First-principles data

gaseous GeFCl2, name: dichlorofluorogermyl radical | ωB97M-V//ωB97X-D3(BJ) | chlorine 3p content of the orbital vacated by vertical electron removal 36 % | germanium 4s content of the orbital vacated by vertical electron removal 28 % | germanium 4p content of the orbital vacated by vertical electron removal 24 % | fluorine 2p content of the orbital vacated by vertical electron removal 8 % | weight of the vertical-ionisation hole orbital outside the span of the occupied free-atom shells 4 % | hole-orbital RMS radius (vertical ionisation) 1.9 Å
beta-IrSn$_4$, DFT-r2SCAN optimised crystal structure | r2SCAN + Boltzmann transport with a constant mean free path (remark: this method missed its lab check; the bands' parts of the mean Hall coefficient nearly cancel, so unequal scattering could change even its sign) | Hall carrier concentration n$_H$ at 295 K (from the magnitude of the mean R$_H$) 2.15 ×10²² cm⁻³ | Hall mobility at 295 K normalized to a 1 nm mean free path 1.29 cm² V⁻¹ s⁻¹
bare molybdenum(110), reaction MoCl5 → MoCl4* + Cl* at a full inhibitor layer of ethanol (bound by EtOH → C2H5O* + ½ H2; 5.9 per nm²), slab cell with a surface area of 1.54 nm² | r2SCAN+rVV10 (remark: not checked against measurements; other bonds change too; the inhibitors move aside, over an unknown barrier) | ΔE$_{rxn}$ (separated reactants → adsorbed products) -4.04 eV
wurtzite GaN co-doped with Li (8.33% of cation sites) and Si (16.7% of cation sites), zero external stress, random alloy modelled by one Ga$_{36}$Si$_8$Li$_4$N$_{48}$ SQS, no domain walls | DFT (LDA) (remark: not checked against measurements) | stiffness coefficient C11 346 GPa | stiffness coefficient C12 127 GPa | stiffness coefficient C13 94 GPa | stiffness coefficient C33 387 GPa | stiffness coefficient C44 94 GPa
monoclinic hafnium(IV) oxide (P2$_1$/c), $\mathrm{Mo_{Hf}}$, total magnetic moment 1 μB for q = +1 and 2 μB for q = 0 | DFT-r2SCAN | configuration coordinate displacement ΔQ for the +1/0 transition 1.80 amu^½ Å | maximum atomic displacement between charge states +1 and 0 0.10 Å
rock salt AlN with Ca on 25% of the cation sites and Hf on 25% of the cation sites, stress-free, one quasi-random Al24Ca12Hf12N48 cell | DFT (LDA) (remark: the same calculation in r2SCAN+rVV10 missed its lab check) | ΔE relative to wurtzite -0.3 meV per formula unit
a-In-Ga-O (cation ratio In:Ga = 3:1), In atom (bonded to 6 O; 3.84 Å from the defect) at interstitial H (charge +1; as a hydroxyl; nearest metals Ga at 2.4 Å, In at 2.5 Å, Ga at 2.5 Å, In at 2.6 Å and In at 3.3 Å) | LAK on r2SCAN geometries (remark: such values missed their lab check, which had only other elements; a learned potential made the glass) | ¹¹⁵In NMR quadrupolar coupling parameter C_Q 83 MHz
baddeleyite (zirconium(IV) oxide), $\mathrm{v_{O}}$-$\mathrm{C_{O}}$, charge +1, spin 1/2, on the O site with 4 Zr at a mean 2.21 Å and the O site with 3 Zr at a mean 2.09 Å, about C1 symmetry, nucleus: C with 4 Zr at 2.14 to 2.39 Å, part of the defect and with the most spin | PBEsol on HSE06 geometries (remark: this charge is never the stable one) | ¹³C isotropic hyperfine parameter a$_{iso}$ 32.7 MHz | ¹³C anisotropic hyperfine parameter b (A∥ = a + 2b) 51.3 MHz | net unpaired spin inside the atomic Voronoi polyhedron 0.624 electrons
amorphous InGaZnO4 of low density (5.24 g/cm³), O atom (bonded to 2 In, 1 Ga and 1 Zn; 3.35 Å from the defect) at an O vacancy holding two H (charge +2; as one H on metal and a hydroxyl; the missing O was bonded to 2 Ga and 2 Zn; nearest metals Ga at 1.8 Å, Ga at 1.9 Å, Zn at 2.6 Å, Zn at 3.4 Å and Zn at 3.6 Å) | HSE06 on r2SCAN geometries (remark: such values missed their lab check; a learned potential made the glass; includes a lasting rearrangement of the glass) | C_Q (e²qQ/h) of ¹⁷O 4.70 MHz
gas-phase reaction Mo(NEtMe)6 → Mo(NEtMe)5 + NEtMe | ωB97M(2)//PBE0-D3(BJ) (remark: not checked against measurements; the functionals disagree widely) | ΔH$_{diss}$(298 K) of the bond 183.8 kJ mol⁻¹
rutile tin(IV) oxide, $\mathrm{C_{Sn}}$, neutral, off-site C, vacancy–interstitial-like, defect concentration 1×10²⁰ cm⁻³, directionally averaged | PBEsol (partly with r2SCAN force constants) + T-matrix and Boltzmann transport (remark: the same calculation in r2SCAN missed its lab check) | κ$_L$ (300 K, defect mass perturbation only) 32.8 W/m-K | phonon thermal conductivity at 300 K with defect-induced force-constant changes but no mass difference 19.6 W/m-K
amorphous Si3N4 with 4.3 NH2 and 4.3 NH per nm², reaction [C5H7O2]* + HfCp2Me2 → Me* + [C5H7O2]Hf(C5H5)2Me (HfCp2Me2 = bis(cyclopentadienyl)dimethylhafnium) at a full inhibitor layer of acetylacetone (enol) (bound by Hacac + NH2* → C5H7O2* + NH3; 3.4 per nm²), less one molecule per cell,, 1.16 nm² cell, gas at 10 Pa | transition-state theory on ωB97M-V//r2SCAN+rVV10 (remark: not checked against measurements; from a constrained structure, not a true saddle; its edge-sharing tetrahedra may be unusually reactive; one patch of a glass that a learned potential made; the final products' energy is unknown; the slab has a lower form; with estimated vibrations) | base-10 logarithm of the per-site net rate in s⁻¹ at 150 °C, assuming no competing reactions -47.7 | base-10 logarithm of the per-site net rate in s⁻¹ at 250 °C, assuming no competing reactions -39.2 | base-10 logarithm of the per-site net rate in s⁻¹ at 350 °C, assuming no competing reactions -33.3
(2,4-dimethylpentadienyl)(ethylcyclopentadienyl)ruthenium adsorbed on Co(0001), with a full layer of H in fcc hollows, intact molecule, surface coverage 1.19 nm^-2 | vdW-DF2 (remark: not checked against measurements) | energy of adsorption, negative when adsorption is favorable -0.87 eV
gas-phase dissociative electron attachment e⁻ + GeMe3(NEtMe) → GeMe3 + NEtMe⁻ | ωB97M-V//ωB97X-D3(BJ) (remark: not checked against measurements) | 0 K thermochemical threshold energy 2.62 eV
orthorhombic ordered Hf$_{0.5}$Zr$_{0.5}$O$_2$ (Cmmm), $\mathrm{As_{i}}$ | G₀W₀@r2SCAN + r2SCAN relaxation energies (remark: a lower state may be missing; a charge may not be stable; the host's gap may be too narrow; the carriers probably lie mostly on the host's atoms; not converged with the cell's size; not checked against measurements) | (3-/4-) thermodynamic transition level above the valence band edge 5.00 eV
Ce-doped tetragonal Hf$_{0.5}$Zr$_{0.5}$O$_2$ (P42/nmc) with 6.25% of the cation sites substituted, Hf$_{15}$Zr$_{15}$Ce$_2$O$_{64}$ SQS supercell, one configuration, matched to the polar phase's (001) plane at -3% biaxial strain, own lowest-energy orientation | HSE06 on r2SCAN+rVV10 geometries (remark: not checked against measurements) | calculated band-gap energy (counting any defect levels) 4.31 eV
reaction AlH2(Me-amd)* → AlH(Me-amd)* + H* on Al/Co-terminated CoAl(110), Me-amd: N,N'-dimethylacetamidinate | rev-vdW-DF2 (remark: this method missed its lab check) | activation energy from the adsorbed reactant 0.03 eV | apparent activation energy relative to the gas-phase reactant -3.69 eV
Ta substituting for one Ni atom at a depth of 0.7 Å in Si-terminated NiSi$_2$(111) | r2SCAN+rVV10 on rescaled rev-vdW-DF2 geometries (remark: the same calculation in rev-vdW-DF2 missed its lab check on pure metals; reference state: a whole plane shifted sideways, so it may depend on the slab's size) | ΔE$_{seg}$ (this site minus the equivalent site at 3.8 Å depth) -1.20 eV
zinc blende GaN with Sc on 50% of the cation sites, stress-free, one quasi-random Ga24Sc24N48 cell | DFT-PBEsol (remark: not checked against measurements) | ΔE relative to wurtzite 32.2 meV per formula unit
a-In–Ga–Zn–O with cation ratio In:Ga:Zn = 10:1:1, In atom (bonded to 5 O at 2.09 to 2.23 Å), defect-free quenched configuration #4 | DFT-r2SCAN (remark: such values missed their lab check, which had only other elements; a learned potential made the glass; the sign means little, as η is near 1) | ¹¹⁵In NMR quadrupolar coupling parameter C_Q 131 MHz | quadrupolar asymmetry parameter η$_Q$ 0.96
amorphous Ga2O3, Ga atom (bonded to 5 O; 2.31 Å from the defect) at interstitial H (charge +1; as a hydroxyl; nearest metals Ga at 2.3 Å, Ga at 2.4 Å, Ga at 2.4 Å, Ga at 2.8 Å and Ga at 3.0 Å) | LAK on r2SCAN geometries (remark: such values missed their lab check; a learned potential made the glass) | ⁷¹Ga C_Q 15.5 MHz
aqueous cleavage of the Sb-O bond of Sb(OH)2-OSb(OH)2 (a cluster model of the native oxide of a III-V compound of Sb) by HCl, 3 extra explicit H2O, [preassociated etchant] = 1 M, associative mechanism | PBE0-D3(BJ)/SMD//B3LYP-D4 (remark: this method missed its lab check; no saddle was found, so a constrained structure stands in for it) | Gibbs free energy change from the isolated reactants to transition state 3 (antimony–oxygen bond scission) at 25 °C -4.8 kJ mol⁻¹
4H-SiC (P63mc) with P on 0.781% of the C sites (3.8×10²⁰ cm⁻³), periodic array of neutral dopants, site beside 4 Si (quasi-cubic), at the undoped r2SCAN lattice, site symmetry 3m, no spin-orbit coupling | DFT-r2SCAN (remark: the same calculation in HSE06 missed its lab check; another form is close in energy, and other methods may prefer it) | calculated ΔE$_g$ (undoped host, same electron density, jellium background) -0.003 eV | Drude effective mass of the pure host with as many conduction electrons on a homogeneous positive background 0.407 m_0 | bare plasma frequency ω$_p$ of the dopant-free host with equally many electrons in jellium 1.13 eV
gaseous Y(iPr-fmd), name: (N,N'-diisopropylformamidinato)yttrium | binary-encounter-Bethe (BEB) theory on Hartree-Fock orbitals with an ωB97M-V threshold (remark: not checked against measurements; Hartree-Fock's electronic state may differ from DFT's) | peak value of the total electron ionisation cross-section Q$_{ion}$ 27.3 Å² | energy of the electron-impact ionisation cross-section maximum 68 eV